DFT results

DFT (PBEsol) gives ordered Sn0.5Ge0.5N (space group Ima2) (-2.25% biaxial strain in the (001) plane) a m_e* of 0.26 m_0.
r2SCAN+D3(BJ) predicts that ordered Cd0.5Mg0.5SnO3 (space group R3) (+2.4% biaxial strain in the (11-20) plane, other dimensions held) has a m_e* of 0.23 m_0.
PBE+D3 gives Al2CS (space group R3m) (-3.6% biaxial strain in the (0001) plane, other dimensions held) a m_e* of 0.32 m_0.
PBE+D3(BJ) gives SnZnO2 (space group P4mm) a m_e* of 0.44 m_0.
DFT (r2SCAN) predicts that zuktamrurite (FeP2) (remark: doubtful) has a m_e* of 1.08 m_0.
PBEsol+U predicts that LuAgV4O12 (space group P-1) (remark: doubtful) has a m_e* of 3.26 m_0.
DFT (r2SCAN) predicts that Ge2N2O (space group Imm2) has a m_e* of 0.33 m_0.
DFT (PBE) predicts that LaYAlGaO6 (space group R3) (+3% biaxial strain in the (0001) plane, other dimensions held) has a m_e* of 0.51 m_0.
DFT (LDA) gives CsCaBr3 (space group P63/mmc) a m_e* of 0.64 m_0.
PBE+D3 predicts that gamma-GaSe (+2% biaxial strain in the (0001) plane, other dimensions held) has a m_e* of 0.09 m_0. Experiment gives unstrained GaSe (hexagonal, P63/mmc) an electron mass of 0.5 m_e (in the basal plane).
mBJ predicts that CdAlGaS4 (space group I-4) has a m_e* of 0.32 m_0.
PW91 gives Te2SnO6 (space group P2_1/c) a m_e* of 1.43 m_0.
DFT (PBEsol) predicts that Cs2HgCl4 (space group P2_1) (-1.6% biaxial strain in the (010) plane) has a m_e* of 0.63 m_0.
BLYP predicts that monoclinic ZrO2 (space group P2_1/c) (+3% biaxial strain in the (001) plane) (remark: doubtful) has a m_e* of 1.62 m_0.
DFT (r2SCAN) predicts that Mg3Zn3S5Se (space group P3m1) (-0.75% uniaxial strain along [11-20]) has a m_e* of 0.23 m_0.
vdW-DF2 predicts that Zn8S7Se (space group P3m1) has a m_e* of 0.13 m_0.